Simulation summary

BaAgP3O9 in #188 | r2SCAN+rVV10 | crystallographic density D_x: 3.74 g/cm^3 | formation energy with respect to competing phases: 55 meV per atom | cohesive energy: 5.33 eV/atom
BaCuSi2As3 in #189 | DFT (r2SCAN) | crystallographic density D_x: 4.44 g/cm^3 | formation energy with respect to competing phases: 125 meV per atom | cohesive energy: 3.80 eV/atom
ScSiB in #109 | DFT (PBEsol) | crystallographic density D_x: 3.69 g/cm^3 | density of states at the Fermi energy: 0.05 per eV per atom
Sc3Mg in #194 | DFT (r2SCAN) | crystallographic density D_x: 2.72 g/cm^3 | cohesive energy: 3.44 eV/atom | density of states at the Fermi energy: 1.212 per eV per atom
Rh3Pd3Pt4H2 in #115 | DFT (r2SCAN) | crystallographic density D_x: 15.21 g/cm^3 | formation energy with respect to competing phases: 21 meV per atom | cohesive energy: 4.71 eV/atom | density of states at the Fermi energy: 1.07 per eV per atom
PdSb2 in Pnnm | DFT (r2SCAN) | crystallographic density D_x: 8.10 g/cm^3 | formation energy with respect to competing phases: -42 meV per atom | cohesive energy: 3.41 eV/atom | density of states at the Fermi energy: 0.41 per eV per atom; vs experiment: PdSb2 (pyrite, Pa-3): density = 8.625 g/cm³ (298 K)
BeGe2F6 in #5 | r2SCAN+rVV10 | crystallographic density D_x: 3.51 g/cm^3 | formation energy with respect to competing phases: 86 meV per atom | cohesive energy: 4.50 eV/atom
NaLuO2 in #166 | r2SCAN+rVV10 | crystallographic density D_x: 7.41 g/cm^3 | formation energy with respect to competing phases: -144 meV per atom | cohesive energy: 5.97 eV/atom
Mn3GaB in Pm-3m | DFT (r2SCAN) | crystallographic density D_x: 6.24 g/cm^3 | formation energy with respect to competing phases: 151 meV per atom | cohesive energy: 3.89 eV/atom | density of states at the Fermi energy: 0.40 per eV per atom
Li2Ca3Al7 in #166 | DFT (PBEsol) | crystallographic density D_x: 2.24 g/cm^3 | density of states at the Fermi energy: 0.42 per eV per atom
La2YbTh in #123 | DFT (r2SCAN) | crystallographic density D_x: 8.21 g/cm^3 | formation energy with respect to competing phases: 67 meV per atom | cohesive energy: 3.90 eV/atom | density of states at the Fermi energy: 1.23 per eV per atom
Ba2TiTaS6 in #164 | r2SCAN+rVV10 | crystallographic density D_x: 5.02 g/cm^3 | formation energy with respect to competing phases: -28 meV per atom | cohesive energy: 5.52 eV/atom | density of states at the Fermi energy: 0.10 per eV per atom
NaBiF6 in #148 | DFT (r2SCAN) | crystallographic density D_x: 4.59 g/cm^3 | formation energy with respect to competing phases: -79 meV per atom | cohesive energy: 3.42 eV/atom
BaS2 in #15 | DFT (r2SCAN) | crystallographic density D_x: 3.74 g/cm^3 | formation energy with respect to competing phases: -9 meV per atom | cohesive energy: 4.31 eV/atom; vs experiment: density = 3.84 g/cm³ (YbS2 type, single crystal, X-ray density, X-ray diffraction)
HgTe2O5 in #4 | DFT (r2SCAN) | crystallographic density D_x: 6.76 g/cm^3 | formation energy with respect to competing phases: 76 meV per atom | cohesive energy: 3.24 eV/atom
Nb2BeBP in #187 | DFT (r2SCAN) | crystallographic density D_x: 6.33 g/cm^3 | formation energy with respect to competing phases: 27 meV per atom | cohesive energy: 6.09 eV/atom | density of states at the Fermi energy: 0.27 per eV per atom
cubic Cs2AgInCl6 | r2SCAN+rVV10 | crystallographic density D_x: 4.11 g/cm^3 | formation energy with respect to competing phases: -20 meV per atom | cohesive energy: 3.28 eV/atom
MgSnO3 in R3c | r2SCAN+rVV10 | crystallographic density D_x: 5.75 g/cm^3 | formation energy with respect to competing phases: 0 meV per atom | cohesive energy: 5.15 eV/atom
Ba3SiO5 in #140 | r2SCAN+rVV10 | crystallographic density D_x: 5.84 g/cm^3 | formation energy with respect to competing phases: -10 meV per atom | cohesive energy: 6.09 eV/atom
SbSCl in Pnma | r2SCAN+rVV10 | crystallographic density D_x: 4.15 g/cm^3 | formation energy with respect to competing phases: -12 meV per atom | cohesive energy: 3.08 eV/atom
AgMoO2(AsO4) in #14 | DFT (r2SCAN) | crystallographic density D_x: 5.15 g/cm^3 | formation energy with respect to competing phases: 40 meV per atom | cohesive energy: 4.59 eV/atom
Li2AuH2 in #139 | DFT (r2SCAN) | crystallographic density D_x: 6.53 g/cm^3 | cohesive energy: 2.57 eV/atom | density of states at the Fermi energy: 0.181 per eV per atom
Li2O2 in #71 | DFT (r2SCAN) | crystallographic density D_x: 2.33 g/cm^3 | cohesive energy: 3.70 eV/atom; vs experiment: Li2O2 (hexagonal, P63/mmc): density = 2.31 g/cm³ (298 K)
Rb2Lu2HfO6 in #12 | r2SCAN+rVV10 | crystallographic density D_x: 7.11 g/cm^3 | cohesive energy: 6.40 eV/atom
V2O5 in #62 | r2SCAN+rVV10 | crystallographic density D_x: 3.49 g/cm^3 | formation energy with respect to competing phases: 26 meV per atom | cohesive energy: 5.93 eV/atom; vs experiment: V2O5 (Pmmn): cohesive energy = 5.6292 eV per atom (0 K); V2O5 (rhombic, Pmmn): density = 3.357 g/cm³ (291 K)
KNi2As2 in #139 | DFT (PBEsol) | crystallographic density D_x: 5.29 g/cm^3 | density of states at the Fermi energy: 0.62 per eV per atom
Na2SnO3 in #12 | DFT (r2SCAN) | crystallographic density D_x: 4.90 g/cm^3 | formation energy with respect to competing phases: -107 meV per atom | cohesive energy: 4.25 eV/atom
Na2BaO in #129 | DFT (PBEsol) | crystallographic density D_x: 2.93 g/cm^3 | density of states at the Fermi energy: 0.26 per eV per atom
Sc2Ni in #140 | DFT (r2SCAN) | crystallographic density D_x: 4.34 g/cm^3 | formation energy with respect to competing phases: 62 meV per atom | cohesive energy: 4.51 eV/atom | density of states at the Fermi energy: 1.17 per eV per atom
ThTe2I2 in C2/m | r2SCAN+D4 | crystallographic density D_x: 6.00 g/cm^3 | formation energy with respect to competing phases: -14 meV per atom
Ag2HgI4 in #111 | r2SCAN+rVV10 | crystallographic density D_x: 5.98 g/cm^3 | formation energy with respect to competing phases: 9 meV per atom | cohesive energy: 2.13 eV/atom; vs experiment: Ag2HgI4 (α (tetragonal)): density = 6.02 g/cm³
ZrTiInC in #187 | DFT (PBEsol) | crystallographic density D_x: 6.77 g/cm^3 | density of states at the Fermi energy: 0.28 per eV per atom